Calculated properties

Task: estimate the HSE06 ΔSCF on r2SCAN geometries result for a Si–H defect pair (Si$_\text{Ge}$–H$_\text{i}$) in argutite (GeO$_{2}$) (charge +1, atom: Si with 6 O at 1.71 to 2.04 Å, part of the defect) (remark: such values missed their lab check; the frozen core may make Si's shifts 10 to 20% too large).
Answer: core-level Si 2p binding-energy shift (relative to Si on Ge's site at charge 0) 0.43 eV